formula, space group, lab value, method, remark, result
Li31MnO8Cl16, P4mm, -, r²SCAN, the magnetic order is undecided, maximum on-site magnetic moment 3.14 μB; J_s 0.06 T; E(lowest non-FM order) − E(FM) 0.0 meV per magnetic atom
Ca4La3CoMn7O24, R3, -, HSE06, -, maximum on-site magnetic moment 2.54 μB; J_s 0.08 T; E(lowest non-FM order) − E(FM) -43 meV per magnetic atom
CoGeTeO6, P312, -, r²SCAN, -, maximum on-site magnetic moment 2.63 μB; J_s 0.00 T; E(lowest non-FM order) − E(FM) -11 meV per magnetic atom
post-perovskite NaIrO3, -, -, r²SCAN, -, maximum on-site magnetic moment 0.37 μB; J_s 0.00 T; modulus of the electron spin polarization P(E_F) 0.00 %; E(lowest non-FM order) − E(FM) -6 meV per magnetic atom
Lu3GeV7WO24, P1, -, HSE06, the magnetic order is undecided, maximum on-site magnetic moment 0.74 μB; J_s 0.17 T; E(lowest non-FM order) − E(FM) -0.3 meV per magnetic atom
WMn2Zn, Fm-3m, -, PBEsol, -, maximum on-site magnetic moment 1.11 μB; J_s 0.45 T; modulus of the electron spin polarization P(E_F) 87 %; E(lowest non-FM order) − E(FM) 44 meV per magnetic atom
Ba8Y4Cu12O25, Pmmm, "YBa2Cu3O6.25 (alloy, P4/mmm): ordered moment 0.45 μB (single crystal, for Cu, in the basal plane, plane Cu2 site, saturation value, neutron diffraction)", r²SCAN, -, maximum on-site magnetic moment 0.49 μB; E(lowest non-FM order) − E(FM) -50 meV per magnetic atom
GaTiV2N2, P3m1, -, r²SCAN, -, maximum on-site magnetic moment 0.96 μB; J_s 0.00 T; modulus of the electron spin polarization P(E_F) 0.00 %; E(lowest non-FM order) − E(FM) -17 meV per magnetic atom
Mn4Rh6CuAuIn4, P21, -, r²SCAN, -, maximum on-site magnetic moment 4.05 μB; J_s 0.85 T; modulus of the electron spin polarization P(E_F) 5 %; E(lowest non-FM order) − E(FM) 5 meV per magnetic atom
Ti13B12, Cmmm, -, r²SCAN, -, maximum on-site magnetic moment 0.92 μB; J_s 0.00 T; modulus of the electron spin polarization P(E_F) 0.00 %; E(lowest non-FM order) − E(FM) -55 meV per magnetic atom
KCu3O4, P4/mmm, -, r2SCAN+U, -, maximum on-site magnetic moment 0.62 μB; J_s 0.00 T; E(lowest non-FM order) − E(FM) -191 meV per magnetic atom
Hf15Re9Ir8, F-43m, -, r²SCAN, -, maximum on-site magnetic moment 0.65 μB; J_s 0.03 T; modulus of the electron spin polarization P(E_F) 17 %; E(lowest non-FM order) − E(FM) 26 meV per magnetic atom
Fe(NO3)2, Pbca, -, r2SCAN+U+rVV10, -, maximum on-site magnetic moment 3.52 μB; J_s 0.44 T; E(lowest non-FM order) − E(FM) 1 meV per magnetic atom
CeNi2Zn3, P6/mmm, -, r²SCAN, -, maximum on-site magnetic moment 0.89 μB; J_s 0.00 T; modulus of the electron spin polarization P(E_F) 0.00 %; E(lowest non-FM order) − E(FM) -5 meV per magnetic atom
TiFePt2, I4/mmm, -, r²SCAN, -, maximum on-site magnetic moment 3.05 μB; J_s 0.54 T; modulus of the electron spin polarization P(E_F) 19 %; E(lowest non-FM order) − E(FM) 104 meV per magnetic atom
MnCoAs, Pnma, -, r²SCAN, -, maximum on-site magnetic moment 3.69 μB; J_s 0.90 T; modulus of the electron spin polarization P(E_F) 7 %; E(lowest non-FM order) − E(FM) 31 meV per magnetic atom